Computed values

the reaction CHCHCCO* → CHCHC* + CO* on Ru(10-15) by harmonic transition-state theory on rev-vdW-DF2 (remark: this method missed its lab check on barriers) → log10(k<sub>f</sub>/s⁻¹) at 200 °C 7.8, log10(k<sub>f</sub>/s⁻¹) at 300 °C 8.9, log10(k<sub>f</sub>/s⁻¹) at 400 °C 9.6, lg(k<sub>rev</sub>/s⁻¹) at 300 °C, site-normalised, unit coverages -0.8